crystal  theory  remark  Pt–V pair migration energy (Rh sites) [eV]
Pt migration in bulk fcc Rh  DFT (r2SCAN)  this method missed its lab check  1.91